Q: What does DFT (PBEsol) give for Cu2Ag2Co (space group #139)?
A: The electronic density of states near the Fermi level (within about 0.2 eV) is 0.757 states/eV per atom, the spin polarization around the Fermi energy is -61.84 % and the largest atomic spin magnetic moment is 1.478 μB.

Q: What does DFT (r2SCAN) give for the (110) surface of HfAu2Zn (space group Fm-3m) (9.2 Å film)?
A: The average nearest-neighbour interatomic distance is 2.775 angstrom, the z_max − z_min of the slab's atomic positions is 7.299 angstrom and the minimum atomic pair distance r_min is 2.747 angstrom.

Task: estimate the DFT (r2SCAN) result for O-site S (4-fold site) in WCu2O5 (space group #12) (1-in-20 replacement).
Answer: unit-cell parameter a 9.874 angstrom, b 6.682 angstrom, lattice constant c 8.349 angstrom, average distance from the dopant site to its 4 nearest neighbors 2.268 angstrom and atomic volume change ΔΩ/Ω0 7.175 %

Q: What does SOGGA give for Ge-site Ni in GaZn2LaGe (space group #67) (1-in-6 replacement) (remark: doubtful: it includes the strain energy of another functional's geometry)?
A: The ΔE_sub is 0.62 eV.

Task: estimate the DD-RSH-CAM result for the neutral Cl vacancy (site 1 of 2) in Mn2Cl2BrI (space group #8) (24-atom simulation cell).
Answer: net spin magnetisation per cell 1 μB and largest atomic spin magnetic moment 4.722 μB

Q: What does DFT (PBEsol) give for a neutral Sb-on-Cd antisite in Cd2KCsSb2 (space group #164) (24-atom simulation cell) (remark: doubtful: the moment doesn't fit the electron count, so bands are partly filled on this k-mesh)?
A: The net spin magnetisation per cell is 0.644 μB and the largest atomic spin magnetic moment is 0.149 μB.

Task: estimate the hybrid DFT (HSE06) result for Sc-site Ti in In2ScN3 (space group #164) (1-in-4 replacement) (remark: doubtful: it includes the strain energy of another functional's geometry).
Answer: ΔE_sub 1.46 eV

Q: What does DFT (r2SCAN) give for P-site Sb in IrBaP (space group #198) (1-in-16 replacement)?
A: The ΔE_sub is 1.02 eV.

Task: estimate the HISS result for Zr6N2O (space group #58).
Answer: calculated bandgap 0.00 eV

Q: What does hybrid DFT (HSE06) give for a neutral Sn interstitial in NiSn2 (space group Fm-3m) (24-atom cell) (remark: doubtful)?
A: The electronic density of states near the Fermi level (within about 0.4 eV) is 0.405 states/eV per atom.

Q: What does DFT (r2SCAN) give for a (100)-oriented Al3Y2Si2 surface (space group #12) (t_film = 5.0 Å) (remark: doubtful)?
A: The WF is 3.64 eV.

Task: estimate the DFT-LDA result for a sheet of WMo4Se10 (space group Cm) (2 layers) (remark: doubtful).
Answer: electron affinity (EA) 4.22 eV

Task: estimate the DFT (r2SCAN) result for Ta substituting for Se in AgAlSe2O8 (space group C2/m) (1 in 8).
Answer: net spin magnetisation per cell 1 μB and largest atomic spin magnetic moment 0.367 μB

Q: What does DFT (r2SCAN) give for the neutral Ge vacancy in CdLi2Ge (space group #225) (32-atom host supercell, chemical potentials taken from the elemental phases)?
A: The E_f is 0.78 eV.

Q: What does DFT (PBEsol) give for Re-site Nb (site 1 of 2) in MoRe3O12 (space group #47) (1-in-6 replacement) (remark: doubtful)?
A: The ΔE_sub is -3.15 eV.

Q: What does DFT (PBEsol) give for a neutral native Se interstitial in SnGeSe2 (space group #8) (48-atom host supercell, chemical potentials taken from the elemental phases)?
A: The E_f is 1.72 eV.

Q: What does DFT (PBEsol) give for a (11-20) surface slab of InHf4C2Sb (about 8 Å thick, orientation given in the ordered crystal's axes, with bismuth in place of the outermost antimony)?
A: The average nearest-neighbour interatomic distance is 2.381 angstrom, the z_max − z_min of the atomic positions is 7.851 angstrom and the first-neighbor distance from a substitutional site to the film's host atoms is 2.983 angstrom.

Task: estimate the MACE-MPA-0 (machine-learned potential) result for GaZr3N (space group #63).
Answer: polycrystalline shear modulus in the Voigt-Reuss-Hill approximation 76.26 GPa, E_Hill 194.9 GPa, maximum zone-centre vibrational frequency of the computational cell 431.7 cm⁻¹, Hill-averaged Poisson ratio 0.278, polycrystalline longitudinal elastic wave velocity vl 5.963 km s⁻¹ and transverse sound velocity vt of the polycrystalline aggregate 3.305 km s⁻¹

Q: What does hybrid DFT (HSE06) give for a (001)-oriented Ni5Pt2 surface (space group #12) (t_film = 5.7 Å) (remark: doubtful: the cells may be in different spin or electronic states, so their differences needn't come from the stated change)?
A: The electronic density of states near the Fermi level (within about 0.2 eV) is 0.310 states/eV per atom, the spin polarization around the Fermi energy is -27.42 % and the largest atomic spin magnetic moment is 1.168 μB.

Q: What does HSE03 give for Ni2Nb (space group #194)?
A: The electronic density of states near the Fermi level (within about 0.4 eV) is 1.074 states/eV per atom.

Q: What does DFT (r2SCAN) give for the (100) surface of Cs2AgF4 (space group I4/mmm) (11.1 Å film)?
A: The average nearest-neighbour interatomic distance is 2.393 angstrom, the z_max − z_min of the slab's atomic positions is 8.893 angstrom and the minimum atomic pair distance r_min is 2.032 angstrom.

Task: estimate the DFT (r2SCAN) result for a (100)-oriented Al9TaTi2 surface (space group #12) (t_film = 13.7 Å).
Answer: WF 4.33 eV

Task: estimate the hybrid DFT (HSE06) result for ZrCdF6 (space group #225).
Answer: unit-cell parameter a 8.481 angstrom, crystal density 3.458 g/cm3, average nearest-neighbour interatomic distance 2.036 angstrom and minimum atomic pair distance r_min 2.008 angstrom

Task: estimate the DFT (r2SCAN) result for Co-site Cu (site 3 of 5) in Pd3Co5 (space group #160) (with 5% copper).
Answer: electronic density of states near the Fermi level (within about 0.4 eV) 0.915 states/eV per atom, spin polarization around the Fermi energy -66.70 %, net spin magnetisation per cell 40.34 μB and largest atomic spin magnetic moment 2.107 μB